Simulation summary

When PdTiHf₂ [P4/mmm] is calculated with r²SCAN, the real relative permittivity (n² − k²) at 633 nm is -9.9 and the optical dielectric constant (imaginary part, 633 nm) is 21.
We ran r²SCAN on VPd₂Se₄ [C2/m] (remark: elastically unstable) and found that its mass density is 7.08 g/cm^3.